Computed values

| crystal | symmetry | system | method | remark | result |
|---|---|---|---|---|---|
| TaWCr2 | Fm-3m, cubic | (110) facet, 6.4 Å thin film | HSE03+SOC | doubtful: it includes the strain energy of another functional's geometry | surface formation energy 3.6 J m-2 |
| BaSrPdAl | R3m, rhombohedral | (11-20) facet, 8.8 Å thin film | HSE03 | - | WF 2.7 eV |
| Sc2ZnAl3 | R-3m, rhombohedral | niobium atom occupying a scandium lattice site (Nb_Sc), 1-in-8 replacement | BEEF-vdW | - | density of states within about 0.4 eV of the Fermi energy 0.657 states/eV per atom |
| Mg2CdZnSe4 | P3m1, trigonal | (11-20) facet, 4.2 Å thin film | PET-OMAD-S (machine-learned potential) | - | surface formation energy 0.3 J m-2 |
| MoNi5 | F-43m, cubic | - | HSE06 hybrid DFT | - | formation energy from the elements 0.2 eV/atom |
| PtSSe | R-3m, rhombohedral | 2D slab, 2 monolayers | rVV10 | - | VBM depth below vacuum 6.3 eV |
| Zr2Nb3Fe | R-3m, rhombohedral | - | PET-OMat-S (machine-learned potential) | - | formation energy from the elements 0.0 eV/atom |
| MgNiSi | P4/nmm, tetragonal | neutral antisite silicon on the magnesium sublattice (Si_Mg), pure-element reservoirs, 48-atom supercell | r²SCAN+rVV10 | doubtful | defect formation enthalpy ΔHf 1.0 eV |
| MoReSn2S8 | P-6m2, hexagonal | bismuth atom occupying a molybdenum lattice site (Bi_Mo), 1-in-4 replacement | optB88-vdW | doubtful: the cells may differ in a second way, such as a distortion that only some of them made, so their differences needn't come from the stated change | density of states within about 0.4 eV of the Fermi energy 0.251 states/eV per atom |
| TaPt4 | I4/m, tetragonal | - | DFT (PBEsol) | without LO-TO splitting | highest Γ-point phonon frequency 157 1/cm |
| Y2NO | R-3m, rhombohedral | arsenic atom occupying a nitrogen lattice site (As_N), 1-in-7 replacement | HSE06 hybrid DFT | - | density of states within about 0.4 eV of the Fermi energy 0.229 states/eV per atom |
| Ge3Si | R-3 | - | HSE12 | - | density of states within about 0.4 eV of the Fermi energy 0.083 states/eV per atom |